PbSn (P4/mmm, no. 123) by GGA-PBEsol (remark: doubtful) -> mixing enthalpy (reference states: Pb and Sn, both in space group Fm$\bar{3}$m) 13.28 meV/atom